According to r2SCAN, Sr2CaSnTe2Se2 (P2/m, no. 10) has a hole eff. mass (directional harmonic avg.) of 0.698 mₑ, a maximum zone-centre phonon frequency ω_max of the modelled cell of 210.2 cm-1 and an energy of mixing ΔE_mix (reference states: Sr2CaSnTe4 and Sr2CaSnSe4, both in space group P2/m) of 48.32 meV per atom.